Td-tantalum iridium tetratelluride | r2SCAN+D4 | D_calc 9.04 g/cc | energy above the convex hull of competing phases -35 meV per atom | DOS at the Fermi level 0.15 per eV per atom
GaPt4Mg3 (I4/mmm, #139) | r2SCAN meta-GGA | formation energy -0.9 eV atom⁻¹
NiCo14 (P42/mnm, #136), (111) surface | r2SCAN meta-GGA | surface energy γ 2.5 J m-2
Cs2LiNbO4 (Cmc21), interstitial H | r2SCAN, against HSE06's band edges | donor ionisation energy (EC − ED) 1.99 eV | deepest defect level measured from the nearest band edge 1.99 eV | acceptor level above the VBM 3.82 eV | H⁺ interstitial formation energy at the top of the valence band (chemical potential from H2 gas) -1.98 eV